{"compound": "CaGe₃", "system": "film with its surfaces parallel to the (101) planes, roughly 13 angstroms thick", "method": "DFT (r2SCAN)", "work function φ [eV]": 4.24}
{"compound": "hexagonal Mg₁₄YMn", "space_group": "P6̄m2, No. 187", "method": "hybrid DFT (HSE06)", "density of states N(E) averaged over approximately EF ± 0.4 eV [states/eV per atom]": 0.407, "spin polarization near EF [%]": -3.95, "maximum atom-resolved spin moment [Bohr magnetons]": 4.648}